Computed values

Formula	Space group	Case	Functional	Remark	Result
Ti$_{2}$TaW$_{2}$N$_{5}$	P3m1, no. 156	neutral tungsten on the titanium site (W$_{\mathrm{Ti}}$) (site 1 of 2), 40 atoms per supercell	DFT (r2SCAN)	-	density of states within about 0.4 eV of the Fermi level 0.384 states/eV per atom
MgLaCu2Al	I-4m2	(100) surface, 6.2 Å film	DFT-LDA	doubtful	density of states within about 0.2 eV of the Fermi level 0.905 states/eV per atom
BaInAs	Pnma, no. 62	-	vdW-DF2	-	density of states within about 0.4 eV of the Fermi level 0.211 states/eV per atom
ZrIrPtZn	I-4m2, no. 119	hafnium-on-zirconium substitution (Hf$_{\mathrm{Zr}}$), 1 of 8 replaced	BEEF-vdW	-	density of states within about 0.4 eV of the Fermi level 0.331 states/eV per atom
Y$_{2}$MnZrS$_{6}$	R3, no. 146	neutral sulfur vacancy defect (v$_{\mathrm{S}}$) (site 2 of 2), 30 atoms per supercell	DFT (PBEsol)	-	net spin moment of the cell 13 μB; largest spin moment on one atom 4.015 μB
Co$_{3}$AsO$_{8}$	R-3m, no. 166	tellurium-on-arsenic substitution (Te$_{\mathrm{As}}$), 1 of 4 replaced	r2SCAN+rVV10	-	density of states within about 0.4 eV of the Fermi level 0.460 states/eV per atom; spin polarisation near the Fermi level -69.04 %; net spin moment of the cell 6.999 μB; largest spin moment on one atom 0.499 μB
Ti2Pt2Pd	P4/mbm	neutral Ti vacancy, 30-atom cell	DFT (PBEsol)	-	density of states within about 0.4 eV of the Fermi level 0.758 states/eV per atom
Ba$_{3}$Bi$_{4}$O$_{12}$	Im-3, no. 204	neutral oxygen self-interstitial (O$_{\mathrm{i}}$), 38-site supercell, all Δμ = 0 relative to the elemental phases	hybrid DFT (HSE06)	doubtful: it includes the strain energy of another functional's geometry	formation energy 1.76 eV
SrCuZn$_{2}$Ga	Imm2, no. 44	-	r2SCAN+D3(BJ)-ATM	-	volume 19.1 Å³ per atom
FeSi-type RuSi	P213	Pd substituting for Si, 25% Pd	hybrid DFT (HSE06)	-	calculated gap between filled and empty levels 0.000 eV
CeNiSb$_{2}$	P4/nmm, no. 129	neutral cerium vacancy defect (v$_{\mathrm{Ce}}$), 32 atoms per supercell	DFT (PBEsol)	-	density of states within about 0.4 eV of the Fermi level 1.933 states/eV per atom
PdAuIn2	P4/mmm	-	PET-OMAD-S (machine-learned potential)	-	lowest optical phonon at the zone centre (negative if imaginary) 52.79 cm⁻¹
SrMg$_{2}$F$_{6}$	P-31m, no. 162	copper-on-magnesium substitution (Cu$_{\mathrm{Mg}}$), 1 of 6 replaced	PBEsol+SOC	-	net spin moment of the cell 0.996 μB; largest spin moment on one atom 0.723 μB; largest orbital moment on one atom, in size 0.060 μB
MgPdAuZn	F-43m	(110) surface, 8.8 Å film	r2SCAN+SOC	-	density of states within about 0.2 eV of the Fermi level 0.348 states/eV per atom
Sr2ZnAl3	Cm	-	DFT (r2SCAN)	-	volume 24.7 Å³ per atom
Co5Al2Ga4	Imm2	-	DFT (PBEsol)	-	density of states within about 0.4 eV of the Fermi level 0.506 states/eV per atom; energy of mixing from Co5Ga6 and Co5Al6 in the Immm structure -8.405 meV/atom